Simulation summary

We ran r2SCAN meta-GGA on LaCu3S3 (space group R-3) and found that its linear pressure coefficient of Eg is -9.7 meV/GPa, its calculated hydrostatic deformation potential of the gap (dE_g/dlnV) is 0.76 eV, its calculated volume deformation potential of the minimum direct band gap is -1.22 eV and its bulk modulus under hydrostatic loading is 78.7 GPa.
When CsEuSiS4 (space group P212121) is calculated with r2SCAN+rVV10, the linear pressure coefficient of Eg is -45.3 meV/GPa, the calculated hydrostatic deformation potential of the gap (dE_g/dlnV) is 1.08 eV, the calculated volume deformation potential of the minimum direct band gap is 1.00 eV, the logarithmic derivative of the magnetic moment with respect to volume is 0.10 and the bulk modulus under hydrostatic loading is 23.8 GPa.
When MgNb2O4 (space group Pbcm) is calculated with r2SCAN meta-GGA, the linear pressure coefficient of Eg is 8.7 meV/GPa, the calculated hydrostatic deformation potential of the gap (dE_g/dlnV) is -1.50 eV, the calculated volume deformation potential of the minimum direct band gap is -0.80 eV and the bulk modulus under hydrostatic loading is 173 GPa.
We ran r2SCAN+rVV10 on CdSiSb2 (space group I-42d) and found that its linear pressure coefficient of Eg is 119 meV/GPa, its calculated hydrostatic deformation potential of the gap (dE_g/dlnV) is -6.36 eV, its calculated volume deformation potential of the minimum direct band gap is -6.36 eV and its bulk modulus under hydrostatic loading is 53.6 GPa.
We ran r2SCAN+rVV10 on BaTeS2 (space group Imm2) and found that its linear pressure coefficient of Eg is -34.5 meV/GPa, its calculated hydrostatic deformation potential of the gap (dE_g/dlnV) is 0.85 eV, its calculated volume deformation potential of the minimum direct band gap is 0.25 eV and its bulk modulus under hydrostatic loading is 24.5 GPa.
When MnV(PO4)2 (space group P21/m) is calculated with r2SCAN+U, the linear pressure coefficient of Eg is -63.3 meV/GPa, the calculated hydrostatic deformation potential of the gap (dE_g/dlnV) is 3.18 eV, the calculated volume deformation potential of the minimum direct band gap is 3.24 eV, the logarithmic derivative of the magnetic moment with respect to volume is 0.01 and the bulk modulus under hydrostatic loading is 50.2 GPa.
We ran r2SCAN meta-GGA on MgMo3S4 (space group P-1) and found that its linear pressure coefficient of Eg is -11.6 meV/GPa, its calculated hydrostatic deformation potential of the gap (dE_g/dlnV) is 1.06 eV, its calculated volume deformation potential of the minimum direct band gap is 0.26 eV and its bulk modulus under hydrostatic loading is 91.5 GPa.
We ran r2SCAN+rVV10 on SrBiSe2F (space group P4/nmm) and found that its linear pressure coefficient of Eg is -35.3 meV/GPa, its calculated hydrostatic deformation potential of the gap (dE_g/dlnV) is 1.85 eV, its calculated volume deformation potential of the minimum direct band gap is 1.89 eV and its bulk modulus under hydrostatic loading is 52.5 GPa.
When BaMnFeF7 (space group C2/c) is calculated with r2SCAN+U, the linear pressure coefficient of Eg is -55.1 meV/GPa, the calculated hydrostatic deformation potential of the gap (dE_g/dlnV) is 3.73 eV, the calculated volume deformation potential of the minimum direct band gap is 3.70 eV, the logarithmic derivative of the magnetic moment with respect to volume is 0.04 and the bulk modulus under hydrostatic loading is 67.7 GPa.
We ran r2SCAN meta-GGA on Cs4Zn3F10 (space group Cmce) and found that its linear pressure coefficient of Eg is 92.0 meV/GPa, its calculated hydrostatic deformation potential of the gap (dE_g/dlnV) is -3.55 eV, its calculated volume deformation potential of the minimum direct band gap is -3.63 eV and its bulk modulus under hydrostatic loading is 38.6 GPa.
We ran r2SCAN+U+rVV10 on Tl2Ni(H2P2O7)2·2H2O (space group P-1) and found that its linear pressure coefficient of Eg is 25.2 meV/GPa, its calculated hydrostatic deformation potential of the gap (dE_g/dlnV) is -0.57 eV, its logarithmic derivative of the magnetic moment with respect to volume is -0.01 and its bulk modulus under hydrostatic loading is 22.8 GPa.
When Dy3FeGaSe7 (space group P63) is calculated with r2SCAN meta-GGA (remark: 4f levels left out; 4f moments left out), the linear pressure coefficient of Eg is -20.9 meV/GPa, the calculated hydrostatic deformation potential of the gap (dE_g/dlnV) is 1.19 eV, the calculated volume deformation potential of the minimum direct band gap is 0.47 eV, the logarithmic derivative of the magnetic moment with respect to volume is 0.14 and the bulk modulus under hydrostatic loading is 56.9 GPa.
We ran r2SCAN meta-GGA on SrCeN2 (space group R-3m) and found that its linear pressure coefficient of Eg is -10.7 meV/GPa, its calculated hydrostatic deformation potential of the gap (dE_g/dlnV) is 1.33 eV, its calculated volume deformation potential of the minimum direct band gap is 4.49 eV and its bulk modulus under hydrostatic loading is 124 GPa.
When BaCuTeF (space group P4/nmm) is calculated with r2SCAN meta-GGA, the linear pressure coefficient of Eg is -31.2 meV/GPa, the calculated hydrostatic deformation potential of the gap (dE_g/dlnV) is 1.57 eV, the calculated volume deformation potential of the minimum direct band gap is 1.57 eV and the bulk modulus under hydrostatic loading is 50.5 GPa.
When BiSnF5 (space group Cm) is calculated with r2SCAN meta-GGA, the linear pressure coefficient of Eg is -52.6 meV/GPa, the calculated hydrostatic deformation potential of the gap (dE_g/dlnV) is 1.23 eV, the calculated volume deformation potential of the minimum direct band gap is 1.59 eV and the bulk modulus under hydrostatic loading is 23.3 GPa.
When CaCu3O4 (space group Cmmm) is calculated with r2SCAN meta-GGA, the linear pressure coefficient of Eg is 3.9 meV/GPa, the calculated hydrostatic deformation potential of the gap (dE_g/dlnV) is -0.32 eV, the calculated volume deformation potential of the minimum direct band gap is -0.15 eV, the logarithmic derivative of the magnetic moment with respect to volume is 0.15 and the bulk modulus under hydrostatic loading is 81.2 GPa.
We ran r2SCAN meta-GGA on CrTiVSe4 (space group Cm) and found that its linear pressure coefficient of Eg is 6.6 meV/GPa, its calculated hydrostatic deformation potential of the gap (dE_g/dlnV) is -0.43 eV, its calculated volume deformation potential of the minimum direct band gap is 0.01 eV, its logarithmic derivative of the magnetic moment with respect to volume is 0.56 and its bulk modulus under hydrostatic loading is 64.6 GPa.
We ran r2SCAN+U+rVV10 on Mn4(C2O4)(PO4)2·2H2O (space group P21/c) and found that its linear pressure coefficient of Eg is -77.4 meV/GPa, its calculated hydrostatic deformation potential of the gap (dE_g/dlnV) is 5.20 eV, its calculated volume deformation potential of the minimum direct band gap is 5.24 eV, its logarithmic derivative of the magnetic moment with respect to volume is 0.06 and its bulk modulus under hydrostatic loading is 67.2 GPa.
When InGa3Se4 (space group P63mc) is calculated with r2SCAN+rVV10, the linear pressure coefficient of Eg is -40.7 meV/GPa, the calculated hydrostatic deformation potential of the gap (dE_g/dlnV) is 1.07 eV, the calculated volume deformation potential of the minimum direct band gap is 1.07 eV and the bulk modulus under hydrostatic loading is 26.4 GPa.
We ran r2SCAN meta-GGA on double perovskite NaPr2IrO6 (remark: 4f levels left out; 4f moments left out) and found that its linear pressure coefficient of Eg is -3.7 meV/GPa, its calculated hydrostatic deformation potential of the gap (dE_g/dlnV) is 0.46 eV, its calculated volume deformation potential of the minimum direct band gap is 0.46 eV, its logarithmic derivative of the magnetic moment with respect to volume is 0.17 and its bulk modulus under hydrostatic loading is 123 GPa.
When Ag3AsSe3 (space group R3c) is calculated with r2SCAN meta-GGA, the linear pressure coefficient of Eg is -84.9 meV/GPa, the calculated hydrostatic deformation potential of the gap (dE_g/dlnV) is 2.31 eV, the calculated volume deformation potential of the minimum direct band gap is 1.32 eV and the bulk modulus under hydrostatic loading is 27.2 GPa.
When CuMgPdO4 (space group Imma) is calculated with r2SCAN meta-GGA, the linear pressure coefficient of Eg is -6.8 meV/GPa, the calculated hydrostatic deformation potential of the gap (dE_g/dlnV) is 1.07 eV, the calculated volume deformation potential of the minimum direct band gap is 0.69 eV, the logarithmic derivative of the magnetic moment with respect to volume is 0.03 and the bulk modulus under hydrostatic loading is 157 GPa.
When BiAsO3 (space group P21/c) is calculated with r2SCAN meta-GGA, the linear pressure coefficient of Eg is -162 meV/GPa, the calculated hydrostatic deformation potential of the gap (dE_g/dlnV) is 3.18 eV and the bulk modulus under hydrostatic loading is 19.6 GPa.
We ran r2SCAN+U on CuTi3Sn2(PO4)6 (space group P1) and found that its linear pressure coefficient of Eg is 5.6 meV/GPa, its calculated hydrostatic deformation potential of the gap (dE_g/dlnV) is -0.28 eV, its calculated volume deformation potential of the minimum direct band gap is -0.35 eV and its bulk modulus under hydrostatic loading is 49.8 GPa.
When C10H11NO8Zn (space group P21) is calculated with r2SCAN+rVV10, the linear pressure coefficient of Eg is -93.6 meV/GPa, the calculated hydrostatic deformation potential of the gap (dE_g/dlnV) is 2.71 eV, the calculated volume deformation potential of the minimum direct band gap is 2.66 eV and the bulk modulus under hydrostatic loading is 28.9 GPa.
We ran r2SCAN+rVV10 on AgCu3In4Te8 (space group P1) and found that its linear pressure coefficient of Eg is 63.7 meV/GPa, its calculated hydrostatic deformation potential of the gap (dE_g/dlnV) is -3.20 eV and its bulk modulus under hydrostatic loading is 50.2 GPa.
We ran r2SCAN meta-GGA on CsBe2H5 (space group P4132) and found that its linear pressure coefficient of Eg is 5.2 meV/GPa, its calculated hydrostatic deformation potential of the gap (dE_g/dlnV) is -0.13 eV, its calculated volume deformation potential of the minimum direct band gap is -0.50 eV and its bulk modulus under hydrostatic loading is 24.2 GPa.
When La6Ge2VS14 (space group P3) is calculated with r2SCAN meta-GGA, the linear pressure coefficient of Eg is -10.6 meV/GPa, the calculated hydrostatic deformation potential of the gap (dE_g/dlnV) is 0.68 eV, the calculated volume deformation potential of the minimum direct band gap is 0.59 eV, the logarithmic derivative of the magnetic moment with respect to volume is 0.04 and the bulk modulus under hydrostatic loading is 63.7 GPa.
When Li3NbO4 (space group P2/c) is calculated with r2SCAN meta-GGA, the linear pressure coefficient of Eg is 4.5 meV/GPa, the calculated hydrostatic deformation potential of the gap (dE_g/dlnV) is -0.45 eV, the calculated volume deformation potential of the minimum direct band gap is -0.13 eV and the bulk modulus under hydrostatic loading is 98.8 GPa.
When BaTi(AsO4)2 (space group C2/m) is calculated with r2SCAN meta-GGA, the linear pressure coefficient of Eg is 12.3 meV/GPa, the calculated hydrostatic deformation potential of the gap (dE_g/dlnV) is -0.61 eV, the calculated volume deformation potential of the minimum direct band gap is -0.79 eV and the bulk modulus under hydrostatic loading is 49.2 GPa.
We ran r2SCAN+rVV10 on C2H4N8O2Zn (space group C2/c) and found that its linear pressure coefficient of Eg is -90.4 meV/GPa, its calculated hydrostatic deformation potential of the gap (dE_g/dlnV) is 2.52 eV, its calculated volume deformation potential of the minimum direct band gap is 2.59 eV and its bulk modulus under hydrostatic loading is 27.9 GPa.
When SrSi6N8 (space group Imm2) is calculated with r2SCAN meta-GGA, the linear pressure coefficient of Eg is -3.7 meV/GPa, the calculated hydrostatic deformation potential of the gap (dE_g/dlnV) is 0.60 eV, the calculated volume deformation potential of the minimum direct band gap is 1.00 eV and the bulk modulus under hydrostatic loading is 161 GPa.